Within DFT (r2SCAN), Sc on Ga's site next to interstitial N in wurtzite GaN in P63mc (charge -1, C1 symmetry, local vibrational mode: the 3rd highest of 5) (remark: the structure may be metastable in r2SCAN; may lie within the host's longitudinal optical band) is found to have a modal KE fraction (N neighbor, 1.45 Å from defect N) of 0.53, a kinetic energy distribution (KED) fraction for the N atom in the defect of 0.12 and a fractional contribution to the mode kinetic energy from a N atom in the neighbourhood of the defect of 0.11. Within DFT (r2SCAN), the complex formed by a Cl substitutional on C and a B substitutional on C in 4H-SiC (4H polytype, charge -1, C1 symmetry, local vibrational mode: the only one, mainly a stretch of Si-B) (remark: may lie within the host's longitudinal optical band) is found to have a kinetic energy distribution (KED) fraction for the B atom in the defect of 0.61, a mode KE fraction on one Si (1.85 Å from defect B) of 0.13 and an inclination to the c axis of the motion of the boron atom in the defect of 29 °.